Computed values

According to r²SCAN+rVV10, tetragonal CdLiAsS4 in I-4, No. 82 has a shortest As–S bond length of 2.17 Å, a shortest Li–S bond length of 2.41 Å and a shortest Cd–S bond length of 2.54 Å.
According to DFT (r2SCAN), Sr2Pt7In12 in P-6 has an electron occupation of the 5d subshell per platinum atom of 9.1, a centroid of the occupied Pt 5d PDOS (E_F = 0) of -3.38 eV, an electron occupation of the 5s subshell per indium atom of 1.1, a centroid of the occupied In 5s PDOS (E_F = 0) of -5.92 eV, an electron occupation of the 5p subshell per indium atom of 2.1 and a centroid of the occupied In 5p PDOS (E_F = 0) of -3.67 eV.
According to r²SCAN+U, orthorhombic WAlO4 in Cmmm, No. 65 has an effective mass of electrons of 4.70 m₀.
At the DFT (r2SCAN) level, tetragonal Pt2CoNb in P4/mmm, No. 123 shows a Nb 4d projected DOS at the Fermi level (states/eV per Nb atom) of 0.86, a Co 3d projected DOS at the Fermi level (states/eV per Co atom) of 0.46 and a Pt 5d projected DOS at the Fermi level (states/eV per Pt atom) of 0.24.
At the DFT (r2SCAN) level, tetragonal In3ZnSr in I4mm, No. 107 shows a ρλ figure of merit along the worst transport axis of 50.3 ×10⁻¹⁶ Ω m².
According to hybrid DFT (HSE06), CrVO3 in P1 has a calculated minimum direct band gap of 2.67 eV.
At the DFT (r2SCAN) level, monoclinic InIrLa in C2/m, No. 12 shows a bare intraband plasma frequency ħω_p of 2.85 eV, a smallest principal value of unscreened ħω_p of 2.32 eV, a lowest plasmon energy ħω_pl of 11.86 eV, a solar absorptance at zero transmittance of 47 %, a daylight transmission at 10 nm thickness of 25 % and an energy width ΔE of the hyperbolic window of 0.00 eV.
According to DFT (r2SCAN), GdAuAs2 in Pnma has a cell volume per atom of 21.0 A^3/atom.
According to r²SCAN+U, Ba3V(BO3)3 in R-3 has a pressure derivative of the band gap of -0.9 meV/GPa, a calculated ∂E_g/∂(ln V) of 0.08 eV, a calculated derivative of the smallest direct gap with respect to ln V of -0.05 eV, a relative change in magnetic moment per unit volumetric strain, (dM/M)/(dV/V) of 0.05 and a bulk modulus of 91.4 GPa.
According to r²SCAN+rVV10, monoclinic HgCe2K3S6 in C2/m, No. 12 has a mean K Bader volume of 21.1 Å³, a mean Ce Bader volume of 19.4 Å³, a mean Hg Bader volume of 23.1 Å³ and a mean S Bader volume of 32.5 Å³.
At the DFT (r2SCAN) level, YNiCuIn in F-43m shows a R(450 nm) of 34 %, a R(550 nm) of 57 %, a R(633 nm) of 63 % and a R(650 nm) of 64 %.
According to DFT (r2SCAN), rhombohedral PtCoSi4 in R-3m, No. 166 has a N(E_F) including spin-orbit coupling of 0.17 per eV per atom and a cohesive energy per atom with spin-orbit coupling (SOC) of 5.16 eV/atom.
According to r²SCAN with spin–orbit coupling, AgPF6 in R-3 has a spin splitting of the valence band of 0.00 meV, a coefficient α of the SOC-induced valence-band spin splitting of 0.00 eV Å, a conduction-electron spin splitting of 0.00 meV and a spin-splitting parameter α of the conduction band of 0.00 eV Å.
According to DFT (r2SCAN), Hf3Rh2Si3 in Cmcm has a shortest Rh–Si bond length of 2.36 Å and a shortest Hf–Si bond length of 2.71 Å.
According to r²SCAN+U, tetragonal WPbLiF8 in I-4, No. 82 has a cell volume per atom of 13.5 A^3/atom.
At the DFT (r2SCAN) level, Ba2HoReO6 in Fm-3m shows a Re spin moment magnitude (with SOC, without 4f moments) of 0.85 Bohr magnetons and a net non-4f spin moment including spin–orbit interaction of 0.09 μB per formula unit.
According to DFT (r2SCAN), tetragonal AlIr2Mn2Ti2Si in P-4m2, No. 115 has a ρλ figure of merit along the worst transport axis of 440 ×10⁻¹⁶ Ω m² and a spin polarization P of the electric current of -73 %.
At the r²SCAN+rVV10 level, BaAgAs2 in Cmcm shows an electron occupation of the 4p subshell per arsenic atom of 4.0 and a centroid of the occupied As 4p PDOS (E_F = 0) of -2.77 eV.
At the r²SCAN+U level, monoclinic NpTl2CsBr6 in P21/c, No. 14 shows a saturation magnetic polarisation J_s of 0.11 T.
According to DFT (r2SCAN), rhombohedral ZrPu3Na4S8 in R-3m, No. 166 has an electron occupation of the 6d subshell per plutonium atom of 2.0, an electron occupation of the 5f subshell per plutonium atom of 5.4, a centroid of the occupied Pu 5f PDOS (E_F = 0) of -1.04 eV, an electron occupation of the 4d subshell per zirconium atom of 2.6, an electron occupation of the 3p subshell per sulfur atom of 4.7 and a centroid of the occupied S 3p PDOS (E_F = 0) of -3.91 eV.
At the DFT (r2SCAN) level, Sc3Cu8 in C2/m shows a bare intraband plasma frequency ħω_p of 4.02 eV, a smallest principal value of unscreened ħω_p of 2.89 eV, a lowest plasmon energy ħω_pl of 12.79 eV, a −ε′/ε″ (633 nm) of 0.21, a solar absorptance at zero transmittance of 42 % and a daylight transmission at 10 nm thickness of 33 %.
At the DFT (r2SCAN) level, tetragonal Ga2AgCa2 in P4/mbm, No. 127 shows a R(450 nm) of 62 %, a R(550 nm) of 64 %, a R(633 nm) of 69 % and a R(650 nm) of 69 %.
According to r²SCAN+U, orthorhombic Cr2Ni3O8 in C2221, No. 20 has an E_f of -1.52 eV/atom.
At the r²SCAN+rVV10 level, Ag2MgInSe4 in I-4 shows a ρλ figure of merit along the worst transport axis of 32.4 ×10⁻¹⁶ Ω m².
At the DFT (r2SCAN) level, orthorhombic AlAu4Ag in Cmmm, No. 65 shows a shortest Au–Al bond length of 2.57 Å, a d_NN(Ag–Ag) of 2.86 Å and a d_NN(Au–Au) of 2.87 Å.
At the DFT (r2SCAN) level, rhombohedral Ga2Co3V2 in R-3m, No. 166 shows an ε_2^inter(3 eV) of 28 and an ε_2^inter(5 eV) of 11.
At the DFT (r2SCAN) level, monoclinic Sn3Ti4Sc2N3 in C2/c, No. 15 shows a D(E_F) of 0.55 per eV per atom.
According to DFT (r2SCAN), MgGaAlGe in R3m has an E_f of -0.03 eV/atom.
At the DFT (r2SCAN) level, tetragonal AuCoNb in I4mm, No. 107 shows a calculated energy gap of 0.00 eV.
At the DFT (r2SCAN) level, trigonal In3Co2La9 in P-3m1, No. 164 shows an ε_2^inter(0.5 eV) of 78, an ε_2^inter(0.75 eV) of 44, an ε_2^inter(1 eV) of 41, an ε_2^inter(1.25 eV) of 28, an ε_2^inter(1.5 eV) of 24 and an ε_2^inter(2 eV) of 20.
At the DFT (r2SCAN) level, rhombohedral GaZnMg4 in R-3m, No. 166 shows a plasma frequency of 6.24 eV, an rms Fermi velocity ⟨v_F²⟩^(1/2) of 8.90 ×10⁵ m/s, a figure of merit ρ_0λ of 11.8 ×10⁻¹⁶ Ω m², a minimum plasma frequency of 5.92 eV, a largest principal value of ω_p of 6.40 eV and a ρλ product along the best axis of 11.0 ×10⁻¹⁶ Ω m².
According to DFT (r2SCAN), rhombohedral BiPd4Mg2Sb in R-3m, No. 166 has a mean Mg Bader volume of 5.9 Å³, a mean Pd Bader volume of 21.5 Å³, a mean Bi Bader volume of 23.6 Å³ and a mean Sb Bader volume of 20.8 Å³.